DFT results

At the DFT-LDA level, wurtzite AlN with 8.33% In on the cation sublattice ((0001) film at -1% biaxial strain, one quasi-random Al44In4N48 cell, single domain) (remark: the same calculation in r2SCAN+rVV10 missed its lab check) shows a piezoelectric strain coefficient d33,f of a clamped thin film, normal to the film plane of 3.52 pm/V.
According to DFT-LDA, polar orthorhombic (Pca21) HfO2 with Ti on 6.25% of the cation sites ((111) film at 0% biaxial strain, one quasi-random Hf30Ti2O64 cell, single domain, axis 1 the long one and 3 along the polarization as counted from fluorite) (remark: not checked against measurements) has a piezoelectric strain coefficient d33,f of a clamped thin film, normal to the film plane of -0.94 pm/V.
According to r²SCAN+rVV10, polar orthorhombic (Pca21) Hf0.5Zr0.5O2 with Ga on 6.25% of the cation sites and compensating vacancies on 1.56% of the O sites ((001) film at +2% biaxial strain, one quasi-random Hf15Zr15Ga2O63 cell, single domain, axis 1 the long one and 3 along the polarization as counted from fluorite) (remark: not checked against measurements) has a piezoelectric strain coefficient d33,f of a clamped thin film, normal to the film plane of -5.11 pm/V.
According to DFT (r2SCAN), polar orthorhombic (Pca21) ZrO2 with Ca on 3.12% of the cation sites and compensating vacancies on 1.56% of the O sites ((111) film at +3% biaxial strain, one quasi-random Zr31CaO63 cell, single domain, axis 1 the long one and 3 along the polarization as counted from fluorite) (remark: not checked against measurements; the polar phase is strongly distorted) has a piezoelectric strain coefficient d33,f of a clamped thin film, normal to the film plane of 6.99 pm/V.
At the DFT-LDA level, wurtzite-type GaN with magnesium substituted on 16.7% and zirconium on 16.7% of the cation sites ((0001) film at -2% biaxial strain, one quasi-random Ga32Mg8Zr8N48 cell, single domain) (remark: the same calculation in r2SCAN+rVV10 missed its lab check) shows a piezoelectric strain coefficient d33,f of a clamped thin film, normal to the film plane of 4.78 pm/V.
At the DFT (PBEsol) level, Al,Sc-codoped polar orthorhombic (Pca2_1) HfO2 with Al on 6.25% and Sc on 6.25% of the cation sites and compensating vacancies on 3.12% of the O sites (stress-free, one quasi-random Hf28Al2Sc2O62 cell, single domain, axis 1 the long one and 3 along the polarization as counted from fluorite) (remark: not checked against measurements; functionals disagree widely) shows an effective piezoelectric coefficient d33,f of a clamped film along c of 3.44 pm/V.
At the DFT (PBEsol) level, polar orthorhombic (Pca21) Hf0.5Zr0.5O2 with Y on 6.25% of the cation sites and compensating vacancies on 1.56% of the O sites ((111) film at +1% biaxial strain, one quasi-random Hf15Zr15Y2O63 cell, single domain, axis 1 the long one and 3 along the polarization as counted from fluorite) (remark: not checked against measurements) shows a piezoelectric strain coefficient d33,f of a clamped thin film, normal to the film plane of -0.94 pm/V.
According to DFT (r2SCAN), wurtzite-type AlN with calcium substituted on 16.7% and hafnium on 16.7% of the cation sites ((0001) film at -2% biaxial strain, one quasi-random Al32Ca8Hf8N48 cell, single domain) (remark: the same calculation in r2SCAN+rVV10 missed its lab check) has a piezoelectric strain coefficient d33,f of a clamped thin film, normal to the film plane of 4.58 pm/V.
At the r²SCAN+rVV10 level, wurtzite-type AlN with zinc substituted on 16.7% and hafnium on 16.7% of the cation sites ((0001) film at +3% biaxial strain, one quasi-random Al32Zn8Hf8N48 cell, single domain) (remark: this method missed its lab check) shows a piezoelectric strain coefficient d33,f of a clamped thin film, normal to the film plane of 15.34 pm/V.
According to r²SCAN+rVV10, wurtzite AlN with Ca on 8.33% of the cation sites and Hf on 8.33% of the cation sites ((0001) film at -3% biaxial strain, one quasi-random Al40Ca4Hf4N48 cell, single domain) (remark: this method missed its lab check) has a piezoelectric strain coefficient d33,f of a clamped thin film, normal to the film plane of 2.90 pm/V.
According to DFT (PBEsol), wurtzite GaN with 33.3% Lu on the cation sublattice ((0001) film at -2% biaxial strain, one quasi-random Ga32Lu16N48 cell, single domain) (remark: the same calculation in r2SCAN+rVV10 missed its lab check) has a piezoelectric strain coefficient d33,f of a clamped thin film, normal to the film plane of 4.39 pm/V.
At the r²SCAN+rVV10 level, wurtzite Al0.67Sc0.33N with Ga on 8.33% of the cation sites ((0001) film at +2% biaxial strain, one quasi-random Al28Sc16Ga4N48 cell, single domain) (remark: this method missed its lab check) shows a piezoelectric strain coefficient d33,f of a clamped thin film, normal to the film plane of 19.33 pm/V.
According to r²SCAN+rVV10, Hf0.5Zr0.5O2 (Pca2₁) ((111) film at -3% biaxial strain, one quasi-random Hf16Zr16O64 cell, single domain, axis 1 the long one and 3 along the polarization as counted from fluorite) (remark: not checked against measurements) has a piezoelectric strain coefficient d33,f of a clamped thin film, normal to the film plane of -3.88 pm/V.
According to DFT (r2SCAN), polar orthorhombic (Pca21) Hf0.5Zr0.5O2 with Al on 6.25% of the cation sites and compensating vacancies on 1.56% of the O sites ((001) film at -3% biaxial strain, one quasi-random Hf15Zr15Al2O63 cell, single domain, axis 1 the long one and 3 along the polarization as counted from fluorite) (remark: not checked against measurements) has a piezoelectric strain coefficient d33,f of a clamped thin film, normal to the film plane of -0.42 pm/V.
According to r²SCAN+rVV10, polar orthorhombic (Pca21) HfO2 with Sc on 6.25% of the cation sites and compensating vacancies on 1.56% of the O sites ((001) film at -3% biaxial strain, one quasi-random Hf30Sc2O63 cell, single domain, axis 1 the long one and 3 along the polarization as counted from fluorite) (remark: not checked against measurements) has a piezoelectric strain coefficient d33,f of a clamped thin film, normal to the film plane of -0.83 pm/V.
At the DFT (r2SCAN) level, wurtzite AlN with 41.7% Sc on the cation sublattice (stress-free, one quasi-random Al28Sc20N48 cell, single domain) (remark: functionals disagree widely) shows an effective piezoelectric coefficient d33,f of a clamped film along c of 15.28 pm/V.